cubic perovskite strontium metasilicate, at 10 GPa / DFT-PBEsol (remark: without LO-TO splitting) / top zone-centre optical mode: 682 cm⁻¹
orthorhombic In₄AlPAs₄ (space group Imm2), +1% uniaxial strain along [100] / PET-OMAD-S (machine-learned potential) (remark: without LO-TO splitting) / top zone-centre optical mode: 340 cm⁻¹
tetragonal Cd₂HgZnS₄ (space group P-4m2) / Stillinger-Weber (force field) (remark: without LO-TO splitting) / top zone-centre optical mode: 439 cm⁻¹
LaPdMnGe2 (space group I-4m2), -1% biaxial strain in the (110) plane / SevenNet-0 (machine-learned potential) (remark: without LO-TO splitting) / top zone-centre optical mode: 186 cm⁻¹
tetragonal Ta₄N₃ (space group I4/mmm) / DFT-PBEsol (remark: without LO-TO splitting) / top zone-centre optical mode: 652 cm⁻¹
trigonal InSiS₃ (space group P-31m), +1% biaxial strain in the (0001) plane, other dimensions held / r2SCAN+D3(BJ) (remark: without LO-TO splitting) / top zone-centre optical mode: 590 cm⁻¹
Cs2La2ZnCdSe6 (space group Amm2) / DFT-r2SCAN (remark: without LO-TO splitting) / top zone-centre optical mode: 228 cm⁻¹
cubic MgScCu₂ (space group Fm-3m), -2% biaxial strain in the (111) plane / DFT-r2SCAN (remark: without LO-TO splitting) / top zone-centre optical mode: 297 cm⁻¹
monoclinic AlInSi₂S₆ (space group Cm), +1.2% uniaxial strain along [100] / HSE06+D3(BJ) (remark: without LO-TO splitting) / top zone-centre optical mode: 600 cm⁻¹
B2NP (space group R3m), +4.5% biaxial strain in the (10-10) plane / DFT-PBEsol (remark: without LO-TO splitting) / top zone-centre optical mode: 874 cm⁻¹
cubic TiAgCu₄ (space group F-43m), +1.5% shear strain between [001] and [110] / PET-OMat-S (machine-learned potential) (remark: without LO-TO splitting) / top zone-centre optical mode: 350 cm⁻¹
GeSi5C5Sn (space group P3m1), +1.6% biaxial strain in the (0001) plane / DFT-PBEsol (remark: without LO-TO splitting) / top zone-centre optical mode: 855 cm⁻¹